Computed values

compound, symmetry, method, K0 [GPa], shear modulus of elasticity [GPa], Young modulus [GPa], expt.
V8O, P4_2/mnm, DFT (r2SCAN), 211, 72, 193, -
mullite-type YMn2O5, -, DFT (r2SCAN), 180, 92.2, 236, -
Ruddlesden-Popper SrLa2Al2O7, -, DFT (r2SCAN), 176.6, 97, 247, "bulk modulus = 137 GPa, shear modulus = 100 GPa"
GeSiS3, P2_1/c, DFT (r2SCAN), 14, 10, 24, -